Relaxed structures from a DFT study of Cu on Ga's site at the Ga core of the perfect 60° dislocation in GaAs (F-43m)

They can include metastable forms and reference structures, such as a clean host or a free molecule. Learned potentials proposed many of the starting structures, and made any amorphous part.

The defect in the dipole's cell (As288CuGa287), relaxed in r2SCAN:
576
Lattice="18.9511 -19.7375 -0.8986 22.6495 19.7375 0.508 0 0 16.0337" pbc="T T T"
As 24.829 -0.432 -0.223
As 23.018 -3.708 0.012
Ga 18.341 -2.874 -0.002
Ga 25.324 -2.873 0.015
Ga 23.181 -6.173 0.14
As 16.105 -3.745 0.084
As 20.629 -16.86 0.204
Ga 23.014 -16.026 0.203
As 23.183 -13.56 0.232
Ga 25.55 -12.768 0.25
As 25.605 -10.277 0.229
Ga 20.924 -9.453 0.22
As 20.873 -6.991 0.161
As 27.957 -6.925 0.207
Ga 16.274 -6.184 0.221
As 30.337 -3.439 0.188
Ga 16.075 -16.03 0.256
As 16.26 -13.579 0.319
Ga 18.568 -12.74 0.259
As 18.619 -10.284 0.263
Ga 27.952 -9.443 0.27
Ga 30.3 -5.995 0.271
Ga 14.077 -9.461 0.381
As 14.019 -7.041 0.388
Ga 11.645 -3.012 0.415
As 11.138 -0.637 0.381
As 11.796 -10.254 0.51
Ga 32.875 -2.726 0.488
Ga 9.477 -6.364 0.621
As 7.166 -7.049 0.727
As 9.472 -3.982 0.744
As 40.42 -0.436 0.656
As 33.477 -0.301 0.731
Ga 35.883 0.453 0.687
As 36.396 2.882 0.811
Ga 5.17 -2.856 0.875
Cu 32.18 3.962 0.923
Ga 34.409 7.086 0.944
Ga 1.191 0.44 1.042
As 5.706 -0.439 1.07
Ga 8.132 0.332 1.066
As 8.819 2.745 1.136
As 32.171 6.261 1.102
As 30.056 3.061 1.237
Ga 29.828 10.279 1.17
Ga 11.358 3.451 1.265
As 11.316 6.002 1.251
Ga 13.653 6.923 1.329
Ga 27.588 7.065 1.263
As 13.659 9.444 1.277
As 27.536 9.489 1.267
Ga 25.335 13.588 1.343
Ga 25.475 3.742 1.441
As 18.412 6.153 1.414
As 25.332 6.186 1.37
Ga 20.719 6.983 1.412
As 20.675 9.444 1.381
Ga 16.004 10.271 1.351
Ga 22.98 10.28 1.358
As 23.031 12.737 1.382
As 16.065 12.759 1.353
Ga 18.425 13.558 1.395
As 25.504 16.04 1.418
As 14.449 -0.539 1.544
As 16.26 2.837 1.466
As 23.234 2.859 1.519
Ga 18.564 3.688 1.499
As 18.62 16.022 1.451
Ga 20.994 16.864 1.462
Ga 16.679 0.388 1.67
Ga 23.626 0.418 1.74
As 21.369 -0.44 1.754
As 28.237 -0.4 1.782
As 19.522 -3.715 2.024
Ga 21.798 -2.882 1.987
As 26.597 -3.673 2.065
Ga 14.935 -2.924 2.071
Ga 28.942 -2.798 2.123
Ga 30.235 0.824 2.1
As 17.166 -16.882 2.241
Ga 19.512 -16.022 2.213
Ga 22.031 -12.736 2.236
As 22.087 -10.271 2.226
Ga 24.418 -9.459 2.223
As 17.421 -7.011 2.225
As 24.384 -6.984 2.161
Ga 19.699 -6.17 2.158
Ga 26.71 -6.15 2.187
As 19.698 -13.565 2.255
Ga 15.164 -12.724 2.335
As 29.118 -10.32 2.294
Ga 17.48 -9.458 2.273
As 31.476 -6.889 2.307
As 15.195 -10.289 2.371
Ga 12.873 -6.256 2.411
As 12.751 -3.843 2.399
Ga 10.639 -9.509 2.538
Ga 33.854 -6.122 2.451
As 34.014 -3.636 2.495
As 10.616 -7.112 2.6
Ga 36.45 -2.86 2.561
As 36.962 -0.428 2.67
Ga 39.341 0.418 2.667
Ga 6.078 -6.207 2.755
Ga 8.462 -3.091 2.791
Ga 32.534 0.718 2.794
Ga 35.314 3.829 2.78
As 6.16 -3.775 2.854
As 32.982 3.127 2.941
As 35.513 6.236 2.928
As 2.267 -0.416 3.04
As 9.05 -0.724 3.092
Ga 4.646 0.435 3.072
As 5.197 2.863 3.102
Ga 7.649 3.62 3.135
Ga 31.035 7.119 3.058
Ga 28.805 3.886 3.174
As 7.757 6.111 3.16
As 28.752 6.3 3.241
Ga 10.139 6.888 3.234
As 30.97 9.521 3.157
As 12.671 2.707 3.308
Ga 12.488 10.317 3.26
Ga 26.404 10.303 3.283
As 26.43 12.74 3.33
Ga 13.148 0.236 3.427
As 26.625 2.91 3.447
Ga 14.993 3.637 3.426
As 14.883 6.123 3.358
As 21.893 6.159 3.422
Ga 17.212 6.966 3.403
Ga 24.173 7.005 3.373
As 17.183 9.443 3.364
As 24.121 9.455 3.354
Ga 19.513 10.263 3.384
As 19.574 12.729 3.397
Ga 21.904 13.564 3.395
Ga 24.433 16.888 3.437
As 19.778 2.858 3.528
Ga 22.054 3.704 3.505
As 22.097 16.022 3.455
As 17.903 -0.444 3.721
Ga 20.164 0.41 3.718
Ga 27.04 0.489 3.739
As 24.82 -0.439 3.789
As 23.015 -3.712 4.022
Ga 18.338 -2.879 4.006
Ga 25.321 -2.877 4.026
Ga 23.179 -6.176 4.15
As 16.102 -3.751 4.093
As 20.628 -16.861 4.206
Ga 16.054 -16.026 4.233
Ga 23.014 -16.026 4.208
As 23.183 -13.56 4.239
As 25.604 -10.277 4.238
Ga 20.924 -9.455 4.228
As 20.872 -6.993 4.17
As 27.957 -6.926 4.216
Ga 16.269 -6.191 4.23
As 30.336 -3.441 4.198
As 16.258 -13.578 4.324
Ga 25.55 -12.768 4.257
Ga 18.568 -12.741 4.265
As 18.618 -10.285 4.271
Ga 27.952 -9.444 4.279
Ga 30.3 -5.996 4.281
Ga 14.066 -9.475 4.392
As 14.013 -7.053 4.397
Ga 11.645 -3.012 4.425
As 11.138 -0.637 4.395
As 11.783 -10.281 4.519
Ga 32.877 -2.742 4.492
Ga 9.475 -6.363 4.631
As 7.163 -7.045 4.738
As 40.422 -0.436 4.661
As 33.511 -0.317 4.74
Ga 35.903 0.446 4.683
As 9.471 -3.981 4.754
As 36.357 2.887 4.779
Ga 5.171 -2.857 4.884
Ga 1.192 0.439 5.049
Ga 32.104 3.989 5.037
Ga 34.432 7.05 4.968
As 5.708 -0.44 5.078
Ga 8.134 0.332 5.074
As 8.821 2.745 5.145
As 32.118 6.376 5.083
As 29.872 3.131 5.216
Ga 29.819 10.286 5.177
Ga 11.36 3.451 5.274
As 11.317 6.002 5.259
Ga 13.654 6.922 5.338
Ga 27.58 7.069 5.251
As 13.659 9.444 5.285
As 27.53 9.492 5.273
Ga 25.461 3.743 5.44
As 18.413 6.152 5.422
As 25.327 6.187 5.374
Ga 20.72 6.982 5.42
As 20.676 9.443 5.389
Ga 16.005 10.27 5.359
Ga 22.981 10.279 5.365
As 23.031 12.737 5.39
As 16.065 12.759 5.359
Ga 18.426 13.557 5.403
Ga 25.336 13.587 5.35
As 25.504 16.039 5.426
As 16.261 2.836 5.475
As 23.224 2.859 5.526
Ga 18.565 3.686 5.507
As 18.622 16.022 5.458
Ga 20.997 16.863 5.469
As 14.449 -0.541 5.553
Ga 16.679 0.387 5.678
As 21.366 -0.442 5.764
As 28.275 -0.363 5.791
Ga 23.622 0.418 5.751
As 19.521 -3.716 6.033
Ga 21.796 -2.883 5.996
As 26.605 -3.661 6.074
Ga 14.935 -2.926 6.079
Ga 28.949 -2.775 6.131
Ga 30.265 0.909 6.071
As 17.153 -16.877 6.229
Ga 19.505 -16.021 6.207
Ga 22.032 -12.736 6.243
As 22.089 -10.27 6.234
Ga 24.42 -9.456 6.231
As 17.421 -7.012 6.234
As 24.388 -6.98 6.169
Ga 19.698 -6.171 6.167
Ga 26.715 -6.141 6.195
As 19.698 -13.565 6.262
Ga 15.174 -12.726 6.348
As 29.118 -10.321 6.303
Ga 17.481 -9.458 6.282
As 31.477 -6.89 6.316
As 15.197 -10.291 6.38
Ga 12.872 -6.26 6.419
As 12.751 -3.847 6.407
Ga 10.64 -9.514 6.548
Ga 33.855 -6.125 6.458
As 34.016 -3.638 6.504
As 10.615 -7.116 6.607
Ga 36.451 -2.858 6.565
As 36.969 -0.424 6.677
Ga 39.346 0.421 6.673
Ga 6.076 -6.205 6.767
Ga 8.46 -3.091 6.8
Ga 32.566 0.718 6.783
Ga 35.439 3.798 6.847
As 6.158 -3.774 6.865
As 35.533 6.218 6.947
As 2.268 -0.416 7.048
As 33.157 3.078 6.987
As 9.046 -0.724 7.102
Ga 4.646 0.435 7.08
As 5.196 2.863 7.109
Ga 7.648 3.62 7.142
Ga 30.996 7.128 7.113
Ga 28.743 3.922 7.226
As 7.757 6.111 7.168
Ga 10.138 6.888 7.242
As 30.965 9.527 7.164
As 12.674 2.707 7.318
As 28.716 6.326 7.259
Ga 12.488 10.316 7.268
Ga 26.401 10.304 7.292
As 26.429 12.741 7.34
Ga 13.15 0.236 7.436
Ga 14.997 3.637 7.436
As 14.884 6.123 7.367
As 21.893 6.16 7.432
Ga 17.214 6.965 7.412
Ga 24.173 7.006 7.382
As 17.185 9.442 7.372
As 24.12 9.455 7.364
Ga 19.515 10.262 7.393
As 19.575 12.729 7.405
Ga 21.905 13.563 7.404
Ga 24.434 16.887 7.446
As 19.778 2.858 7.539
As 26.591 2.912 7.463
Ga 22.052 3.704 7.516
As 22.098 16.022 7.464
As 17.902 -0.444 7.731
Ga 20.163 0.41 7.727
Ga 27.048 0.496 7.745
As 24.827 -0.436 7.796
As 23.017 -3.71 8.03
Ga 18.338 -2.879 8.015
Ga 25.323 -2.873 8.034
As 16.102 -3.751 8.101
As 20.621 -16.858 8.208
Ga 23.009 -16.026 8.213
As 23.182 -13.559 8.247
As 25.605 -10.277 8.246
Ga 20.926 -9.453 8.237
As 20.874 -6.992 8.179
As 27.958 -6.924 8.224
Ga 16.268 -6.192 8.238
Ga 23.181 -6.174 8.158
As 30.337 -3.439 8.205
Ga 16.112 -16.032 8.265
As 16.272 -13.579 8.336
Ga 25.549 -12.768 8.265
Ga 18.575 -12.739 8.276
As 18.622 -10.284 8.28
Ga 27.952 -9.443 8.287
Ga 30.3 -5.995 8.289
Ga 14.069 -9.476 8.401
As 14.013 -7.054 8.405
Ga 11.645 -3.013 8.432
As 11.137 -0.638 8.399
As 11.785 -10.284 8.528
Ga 32.877 -2.745 8.503
Ga 9.477 -6.364 8.639
As 7.165 -7.046 8.748
As 40.424 -0.433 8.669
As 33.505 -0.326 8.74
Ga 35.912 0.441 8.696
As 9.472 -3.982 8.762
As 36.454 2.867 8.823
Ga 5.169 -2.857 8.894
Ga 32.129 3.975 9.016
Ga 34.443 7.047 8.977
As 5.705 -0.439 9.088
Ga 8.131 0.333 9.083
Ga 1.193 0.441 9.057
As 32.131 6.362 9.09
As 8.818 2.745 9.153
As 29.897 3.119 9.197
Ga 29.819 10.285 9.192
Ga 11.359 3.451 9.282
As 11.316 6.002 9.268
Ga 13.654 6.922 9.346
Ga 27.567 7.086 9.28
As 13.659 9.443 9.293
As 27.526 9.503 9.288
As 18.416 6.153 9.433
As 25.322 6.189 9.389
Ga 20.724 6.981 9.433
As 20.677 9.443 9.4
Ga 16.006 10.269 9.366
Ga 22.982 10.279 9.377
As 23.031 12.737 9.4
As 16.066 12.757 9.367
Ga 18.426 13.558 9.41
Ga 25.336 13.586 9.362
As 25.503 16.039 9.437
As 16.266 2.837 9.486
As 23.219 2.858 9.543
Ga 18.572 3.687 9.521
Ga 25.451 3.745 9.462
As 18.621 16.024 9.465
Ga 20.996 16.866 9.476
As 14.449 -0.539 9.562
Ga 16.679 0.388 9.687
As 21.368 -0.441 9.771
As 28.277 -0.36 9.799
Ga 23.626 0.418 9.758
As 19.522 -3.715 10.041
Ga 21.797 -2.883 10.004
As 26.606 -3.659 10.081
Ga 14.935 -2.925 10.088
Ga 28.951 -2.774 10.14
Ga 30.272 0.902 10.087
Ga 19.525 -16.022 10.228
As 22.091 -10.269 10.243
Ga 24.422 -9.455 10.24
As 17.422 -7.011 10.242
As 24.389 -6.978 10.178
Ga 19.699 -6.17 10.175
Ga 26.716 -6.14 10.203
As 17.19 -16.882 10.258
As 19.704 -13.564 10.273
Ga 22.034 -12.734 10.254
As 29.118 -10.321 10.311
Ga 17.483 -9.457 10.29
As 31.476 -6.89 10.324
Ga 15.179 -12.726 10.356
As 15.199 -10.292 10.389
Ga 12.872 -6.259 10.428
As 12.751 -3.845 10.415
Ga 33.856 -6.128 10.466
As 34.017 -3.646 10.511
Ga 10.644 -9.515 10.557
As 10.616 -7.117 10.614
Ga 36.451 -2.863 10.577
As 36.97 -0.432 10.69
Ga 39.349 0.42 10.684
Ga 6.078 -6.208 10.778
Ga 8.461 -3.09 10.807
Ga 32.578 0.719 10.788
As 6.16 -3.775 10.873
Ga 35.467 3.79 10.851
As 33.183 3.074 10.961
As 35.54 6.213 10.955
As 9.049 -0.723 11.109
As 2.264 -0.413 11.058
Ga 4.643 0.437 11.089
As 5.19 2.866 11.117
Ga 31.009 7.115 11.127
Ga 7.644 3.621 11.15
Ga 28.774 3.915 11.224
As 7.755 6.112 11.176
As 30.972 9.517 11.173
As 12.672 2.707 11.325
As 28.727 6.319 11.266
Ga 10.137 6.888 11.25
Ga 12.488 10.317 11.276
Ga 26.403 10.305 11.313
Ga 13.148 0.237 11.444
Ga 14.994 3.637 11.444
As 14.883 6.123 11.375
As 21.898 6.16 11.446
Ga 17.213 6.967 11.421
Ga 24.179 7.006 11.4
As 17.183 9.444 11.381
As 24.122 9.455 11.377
Ga 19.513 10.265 11.402
As 19.573 12.732 11.414
As 26.43 12.741 11.352
Ga 21.903 13.566 11.412
As 26.615 2.913 11.471
Ga 22.068 3.705 11.54
As 22.095 16.025 11.473
Ga 24.431 16.89 11.455
As 19.788 2.86 11.556
As 17.905 -0.442 11.739
Ga 20.166 0.411 11.735
As 24.829 -0.435 11.803
Ga 27.051 0.493 11.756
As 23.018 -3.709 12.038
Ga 18.339 -2.877 12.023
Ga 25.324 -2.872 12.041
As 16.103 -3.749 12.109
As 20.629 -16.859 12.23
Ga 23.013 -16.026 12.228
Ga 20.926 -9.452 12.245
As 20.875 -6.991 12.187
As 27.958 -6.923 12.232
Ga 16.27 -6.19 12.246
Ga 23.181 -6.173 12.166
As 30.338 -3.439 12.214
Ga 16.113 -16.032 12.278
As 16.27 -13.579 12.346
As 23.183 -13.559 12.258
Ga 25.549 -12.767 12.275
Ga 18.574 -12.739 12.285
As 18.623 -10.283 12.288
As 25.605 -10.276 12.255
Ga 27.952 -9.443 12.296
Ga 30.3 -5.995 12.297
Ga 14.069 -9.475 12.408
As 14.014 -7.052 12.413
Ga 11.646 -3.012 12.441
As 11.137 -0.637 12.41
As 11.787 -10.284 12.537
Ga 32.88 -2.746 12.506
Ga 9.477 -6.362 12.645
As 40.418 -0.433 12.684
As 33.507 -0.334 12.743
Ga 35.909 0.444 12.703
As 7.168 -7.052 12.757
As 9.471 -3.98 12.769
As 36.455 2.868 12.838
Ga 5.17 -2.855 12.901
Ga 32.182 3.946 13.003
Ga 34.445 7.046 12.984
As 5.706 -0.438 13.095
Ga 8.132 0.332 13.09
Ga 1.19 0.442 13.069
As 32.141 6.34 13.105
As 8.817 2.746 13.16
As 29.933 3.106 13.194
Ga 29.829 10.275 13.205
Ga 11.358 3.451 13.29
As 11.315 6.002 13.276
Ga 27.594 7.069 13.302
As 13.659 9.444 13.302
As 27.536 9.491 13.301
As 18.413 6.153 13.44
As 25.34 6.187 13.404
Ga 13.653 6.923 13.354
Ga 20.72 6.983 13.44
As 20.675 9.445 13.407
Ga 16.004 10.271 13.376
Ga 22.98 10.281 13.386
As 23.03 12.739 13.408
As 16.064 12.76 13.379
Ga 18.424 13.559 13.421
Ga 25.334 13.589 13.371
As 25.503 16.042 13.444
As 16.261 2.837 13.493
Ga 18.565 3.688 13.527
Ga 25.507 3.745 13.49
As 18.618 16.024 13.479
Ga 20.993 16.866 13.487
As 14.45 -0.538 13.569
As 23.258 2.864 13.564
Ga 16.68 0.389 13.695
As 21.371 -0.437 13.779
As 28.278 -0.362 13.806
Ga 23.63 0.419 13.767
As 19.523 -3.713 14.049
Ga 21.799 -2.879 14.012
As 26.606 -3.661 14.089
Ga 14.936 -2.923 14.095
Ga 28.95 -2.774 14.147
Ga 30.288 0.883 14.091
Ga 19.516 -16.023 14.244
Ga 24.421 -9.455 14.249
As 24.388 -6.979 14.186
Ga 19.7 -6.168 14.182
Ga 26.716 -6.141 14.212
As 17.173 -16.88 14.279
As 19.701 -13.564 14.283
Ga 22.033 -12.735 14.263
As 22.09 -10.269 14.252
As 29.118 -10.321 14.319
Ga 17.482 -9.456 14.297
As 17.423 -7.009 14.25
As 31.476 -6.89 14.332
Ga 15.167 -12.725 14.362
As 15.199 -10.289 14.396
Ga 12.874 -6.255 14.435
As 12.753 -3.843 14.423
Ga 33.853 -6.121 14.479
As 34.011 -3.635 14.526
Ga 10.645 -9.505 14.564
As 10.617 -7.109 14.621
Ga 36.446 -2.857 14.589
As 36.954 -0.425 14.708
Ga 39.337 0.422 14.697
Ga 6.078 -6.207 14.783
Ga 8.461 -3.091 14.816
Ga 32.601 0.755 14.776
Ga 35.407 3.794 14.838
As 6.159 -3.775 14.88
As 33.124 3.098 15.022
As 35.529 6.216 14.971
As 9.047 -0.724 15.118
As 2.266 -0.414 15.067
Ga 4.645 0.436 15.098
As 5.196 2.864 15.128
Ga 7.647 3.62 15.16
As 7.757 6.112 15.185
Ga 31.062 7.096 15.17
As 30.983 9.506 15.184
As 12.671 2.708 15.333
Ga 28.894 3.903 15.266
As 28.767 6.306 15.287
Ga 10.138 6.888 15.259
Ga 12.488 10.317 15.284
Ga 26.405 10.304 15.317
As 14.882 6.123 15.383
As 21.895 6.161 15.449
Ga 17.211 6.967 15.429
Ga 24.176 7.006 15.405
As 17.183 9.444 15.39
As 24.122 9.456 15.382
Ga 19.512 10.264 15.41
As 19.573 12.73 15.423
As 26.43 12.741 15.357
Ga 21.903 13.565 15.421
Ga 13.149 0.237 15.452
As 26.694 2.92 15.511
Ga 14.993 3.638 15.452
Ga 22.058 3.705 15.536
As 22.096 16.024 15.481
Ga 24.432 16.89 15.463
As 19.781 2.86 15.556
As 17.905 -0.44 15.747
Ga 20.166 0.413 15.743
Ga 27.054 0.489 15.761
